Crystal  System  Method  Remark  Donor level (0/1+) above E_v [eV]  ∂(ε(+1/0) − E_VBM)/∂P [meV/GPa]  d[E_C − ε(+1/0)]/dP [meV/GPa]
4H-silicon carbide  Cl-F pair (Cl_{C}–F_{i}), ground-state configuration in each charge state  hybrid DFT (HSE06)  not checked against measurements  2.46  5  -2